{"formula": "TiSnPt2Se8", "sg": "Cm", "case": "two-dimensional (2D) nanosheet, layer count 2", "xc": "r²SCAN+D3(BJ)", "calculated band gap [eV]": 0.6}
{"formula": "AgZn2GaS4", "sg": "I-42m", "case": "(100)-oriented surface, 8.2 Å thick", "xc": "HISS", "calculated band gap [eV]": 3.0}
{"formula": "yttrium tantalate", "sg": "I4_1md", "case": "(100)-oriented surface, 10.4 Å thick", "xc": "r²SCAN", "calculated band gap [eV]": 3.3, "experiment": "bulk YTaO4 (phase not stated): optical gap = 5.2 eV (luminescence excitation spectrum)"}
{"formula": "IrRh2", "case": "(001)-oriented film, approximately 11 Å thick", "xc": "LDA", "calculated band gap [eV]": 0.0}
{"formula": "Hf4RuRh3", "sg": "I4/mmm", "case": "(100)-oriented surface, 4.5 Å thick", "xc": "r²SCAN", "calculated band gap [eV]": 0.0}
{"formula": "Mg6AgAl", "sg": "I4/mmm", "case": "(100)-oriented surface, 6.7 Å thick", "xc": "HSE06", "calculated band gap [eV]": 0.0}
{"formula": "AuBiO2", "sg": "P2_1/m", "case": "(010)-oriented surface, 10.9 Å thick", "xc": "HISS", "calculated band gap [eV]": 2.7}
{"formula": "Zr3Mn3Ir3Si2Ge", "sg": "Imm2", "xc": "DD-PBE0", "calculated band gap [eV]": 0.8}